DFT results

Calculations on a substitutional silver atom in cubic diamond (carbon) (total magnetic moment 3 μB for q = 0 and 2 μB for q = -1) with DD-r2SCAN (remark: the spin is unsure) yield a mass-weighted lattice relaxation ΔQ between the 0 and -1 charge states of 0.92 amu^½ Å and a maximum atomic displacement between charge states 0 and -1 of 0.07 Å.
With HISS, we obtain for C on Si's site near the interface of nitrided SiO2 on the polar faces of 4H-SiC (0.7 Å into the 4H-SiC from interface 1, the Si face, (0001), of 4H-SiC against nitrided SiO2, at a site bonded to 3 C + 1 N) (remark: one site in one model; one charge is only metastable; the same calculation in HSE06 missed its lab check) a +2/+1 trap level above the valence band edge of 4H-SiC of -0.45 eV.
With LAK on r2SCAN geometries, we obtain for an O atom (bonded to 3 In and 1 Ga at 2.03 to 2.18 Å) in amorphous In-Ga oxide (In:Ga = 2:1) (defect-free, quenched sample 5) (remark: such values missed their lab check; a learned potential made the glass) a ¹⁷O C_Q of -1.89 MHz.
Calculations on monoclinic (P21/c) Hf0.5Zr0.5O2 with N on 3.12% of the anion sites and F on 3.12% of the anion sites (stress-free, one quasi-random Hf16Zr16O60N2F2 cell) with r2SCAN+rVV10 (remark: not checked against measurements) yield a bulk modulus (Voigt–Reuss–Hill average) of 199 GPa and a Hill shear modulus, G$_{H}$ of 97 GPa.
Calculations on an O atom (neighbours Ga at 1.97 Å (which has 6 O), In at 2.14 Å (6 O), In at 2.23 Å (6 O), In at 2.47 Å (5 O); 3.54 Å from the defect) at an O vacancy holding one H (charge -1; as H on metal; the missing O was bonded to 3 In and 1 Ga; nearest metals Ga at 1.7 Å, In at 2.0 Å, In at 2.4 Å, In at 2.7 Å and In at 2.9 Å) in amorphous indium gallium oxide with an atomic In:Ga ratio of 1:1 with LAK on r2SCAN geometries (remark: such values missed their lab check; a learned potential made the glass; the structure isn't a minimum in HSE06; it may ionize in a larger cell; metals trap two of the electrons, and in HSE06 such forms are almost never as stable as charge +1; the sign means little, as η is near 1) yield a ¹⁷O C_Q of 2.84 MHz and an asymmetry parameter η of the electric field gradient tensor of 0.89.
With HSE06 on r2SCAN geometries, we obtain for an O atom (bonded to 4 In; 3.57 Å from the defect) at an O vacancy holding two H (charge 0; as two H on metals; the missing O was bonded to 2 In and 2 Zn; nearest metals In at 2.0 Å, Zn at 2.0 Å, Zn at 2.2 Å, In at 2.7 Å and Ga at 3.3 Å) in amorphous InGaZnO$_{4}$ cooled from the melt at 3 K/ps (remark: such values missed their lab check; a learned potential made the glass) a ¹⁷O C_Q of 1.27 MHz.
Calculations on an In atom (bonded to 5 O at 2.04 to 2.43 Å) in amorphous In-Ga-Zn oxide (In:Ga:Zn = 2:3:1) (defect-free, quenched sample 5) with LAK on r2SCAN geometries (remark: such values missed their lab check, which had only other elements; a learned potential made the glass) yield a C_Q (e²qQ/h) of ¹¹⁵In of 245 MHz.
With rev-vdW-DF2, we obtain for an ordered monolayer of the phosphonic acid C18H39O3P (R-PO(OH)2 → RPO3* + H2, R = octadecyl) on clean gold (111) surface (coverage 3.43 molecules nm⁻², 1 per surface cell) (remark: without the herringbone reconstruction) a number of gauche dihedrals in the tail chains of 0 per cell, an average number of bonds to the surface of 3 per molecule and a mean bonding distance between oxygen in the molecule and gold in the surface of 2.17 Å.
With r2SCAN-D4//rev-vdW-DF2, we obtain for solid Ta(C5H15N2Si)2(NHtBu)(NtBu) (C5H15N2Si has SMILES CN(C)[N-][Si](C)(C)C) (molecular crystal, SG P21/c, 4 f.u./primitive cell, hypothetical packing from the Nb analog, disordered structure modeled as ordered) (remark: the same calculation in rev-vdW-DF2 missed its lab check on differences between like compounds) a static energy of sublimation ΔE$_{sub}$, phonons and molecular vibrations excluded of 115.0 kJ/mol, an enthalpy of sublimation at 298 K, estimated as the static sublimation energy minus 2RT of 110.1 kJ/mol and a static sublimation energy (D4 dispersion term only) of 85.8 kJ/mol.
With r2SCAN molecular dynamics, we obtain for the recoil ejection of Hf from the surface of amorphous HfO$_{2}$ (6.7 OH per nm²) after substitution of Cl for OH at 3.3 per nm² (Hf given momentum along the outward surface normal, 5 Hf-O and 2 Hf-Cl bonds to the rest of the surface, Δz = 3.39 Å below the highest atom, 1.19 nm² cell, 0 K) (remark: not checked against measurements; may be off, as the trajectory didn't conserve energy well; a learned potential made the glass) an estimated outward kinetic energy of the ejected HfCl$_{2}$(OH)$_{2}$ after a recoil of 15.57 eV of 1.06 eV.
With r2SCAN on r2SCAN+rVV10 geometries, we obtain for a surface O atom (bonded to H and Ta, and to Ta of the adsorbate; level with the adsorbate-free surface's top heavy atom) beside the adsorbed product of the step O-H* + O-Ta(NMe2)4* → (O)2Ta(NMe2)3* + HNMe2 (earlier: Ta(NMe2)5 binds at O-H and loses NMe2 as HNMe2) on amorphous Ta$_{2}$O$_{5}$ surface with OH at an areal density of 4.7 nm⁻² (surface concentration Γ = 0.79 nm⁻²) (remark: one small patch, and a learned potential made the glass; the surface is metastable, as it has a lower form; the product may have lower forms) an O Bader charge (ground state) of -1.29 e and a final-state partial charge on O from Bader analysis, including the charge of the core hole of -0.89 e.
Calculations on the zinc-yttrium pair (Zn$_{Al}$–Y$_{Al}$) in wurtzite aluminum nitride (P6$_{3}$mc) (most stable configuration of each charge state) with HSE06 (remark: not checked against measurements) yield a formation energy change ΔE$_{form}$ of the defect in charge state 0 for a -1.5% hydrostatic change in cell volume of 310 meV, a formation energy change ΔE$_{form}$ of the defect in charge state 0 for a +1.5% hydrostatic change in cell volume of -304 meV, a strain-induced shift in formation energy under -2% in-plane biaxial strain on (001), charge state q = 0 of 781 meV, a strain-induced shift in formation energy under +2% in-plane biaxial strain on (001), charge state q = 0 of -840 meV, an E$_{form}$(ε = -1%) − E$_{form}$(ε = 0), uniaxial σ ∥ [100], q = 0, lowest-energy orientation of 133 meV and an E$_{form}$(ε = +1%) − E$_{form}$(ε = 0), uniaxial σ ∥ [100], q = 0, lowest-energy orientation of -154 meV.
Calculations on an O atom (neighbours Zn at 2.11 Å (which has 4 O), In at 2.14 Å (6 O), In at 2.23 Å (5 O), In at 2.26 Å (5 O)) in amorphous indium zinc oxide with an atomic In:Zn ratio of 1:1 (defect-free, melt-quenched sample 7, broadened by 1 eV, energy scale aligned to the experimental peak of ZnO) with LAK with a full core hole on r2SCAN geometries (remark: not checked against measurements; a learned potential made the glass) yield an O K-edge σ$_{abs}$ at peak 1 of 3 of 1.05 Mb, an O K-edge absorption cross section at the 2nd of 3 peaks of 0.65 Mb and a peak absorption cross section σ$_{peak}$ at the oxygen K edge (3rd peak out of 3) of 0.45 Mb.
With HSE06, we obtain for La on Zr's site next to Y on Zr's site in ZrSiO4 (I41/amd) (in its lowest form at each charge) (remark: the supercell may bias an open shell's anisotropy; not checked against measurements) a P$_{min}$ (q = -1, E$_{F}$ at VBM), lowest principal value of the elastic dipole tensor P$_{ij}$ (P > 0 for expansion) of 33.4 eV, a middle eigenvalue of the elastic dipole tensor, charge state -1, E$_{F}$ at the valence band maximum (positive for lattice expansion) of 35.8 eV and a highest principal component of the elastic dipole tensor, P$_{max}$ (charge state -1, Fermi level at the valence band maximum, positive for expansion of the host) of 42.4 eV.
With ωB97M-V/C-PCM//B3LYP-D4, we obtain for Ga–P bond oxidation in Ga(OH)$_{2}$(H$_{2}$O)-PH$_{2}$ (GaP model cluster) by aqueous HO$_{2}$⁻ (stepwise oxidative pathway, 1 M etchant, 3 added explicit waters) (remark: this method missed its lab check; the change with temperature is unreliable; probably too high, as this functional overestimates saddles with a long O-O bond; the metal has fewer neighbors than in many solids, so may react far more easily than its film; the metal may hold too few waters; ωB97M-V's barriers on metals are below measured ones) a log10 of the pseudo-first-order Eyring rate constant per bond in s⁻¹ at 80 °C and 1 mol/L etchant of -5.0.
Calculations on a substitutional beryllium atom in diamond cubic silicon (Fd-3m) (charge -1, spin 1/2, about Cs symmetry, nucleus: Si with 4 Si at 2.36 to 2.38 Å, 5.78 Å from the atom with the most spin, mean of 2 alike) with DD-PBE0 on HSE06 geometries (remark: probably depends on the cell's size; the isotropic part lacks core polarization) yield a ²⁹Si isotropic hyperfine coupling constant of -9.12 MHz and a ²⁹Si anisotropic hyperfine parameter b (with A∥ = a + 2b) of -4.49 MHz.